Computed values

TM gives LiAg3ZrSe4 [P-43m] a formation energy of -0.6 eV per atom.

DFT (LDA) predicts that Sc3Zn2Cd [P4/mmm] (remark: doubtful: it includes the strain energy of another functional's geometry) has a formation energy of -0.4 eV per atom.